According to hybrid DFT (HSE06), V_O near the a-HfO$_{2}$/a-InGaZn$_{4}$O$_{7}$ interface (1.0 Å into the amorphous HfO2 from interface 1, total charge 0, reaction: the O vacancy + H2 → 2 H on its cations) (remark: one path at one site in one model; not checked against measurements) has an energy of the initial state relative to the neutral site alone and H2 in the gas of 0.50 eV, an energy of the transition state relative to the neutral site alone and H2 in the gas of 0.65 eV and an energy of the final state relative to the neutral site alone and H2 in the gas of -1.02 eV. At the HISS level, an interfacial O vacancy in the SiO$_{2}$/Si(001) model 2 (1.4 Å into the Si from interface 1, total charge 0, reaction: Si-Si + H2 → Si-H + H-Si) (remark: one path at one site in one model; may include a change elsewhere in the stack; the reactants have a lower arrangement; not checked against measurements) shows an energy of the initial state relative to the neutral site alone and H2 in the gas of 0.14 eV. According to r²SCAN+rVV10, V_O near the interface of orthorhombic Hf$_{0.5}$Zr$_{0.5}$O$_{2}$ with its (100) face on amorphous SiO$_{2}$ (0.3 Å into the orthorhombic Hf0.5Zr0.5O2 from interface 1, total charge 0, reaction: the O vacancy + H2 → 2 H on its cations) (remark: one path at one site in one model; the bonds that change differ from those named; the reactants have a lower arrangement; not checked against measurements) has an energy of the initial state relative to the neutral site alone and H2 in the gas of 0.37 eV. At the RPBE level, an O vacancy near the interface in HfO$_{2}$/SiO$_{2}$/Si(001) (1.1 Å into the amorphous HfO2 from interface 2, the first interface of SiO2 with HfO2, total charge 0, reaction: the O vacancy + H2 → 2 H on its cations) (remark: one path at one site in one model; the start was held apart, and is no minimum; the H2 is bound to the site; not checked against measurements) shows an energy of the initial state relative to the neutral site alone and H2 in the gas of 0.98 eV.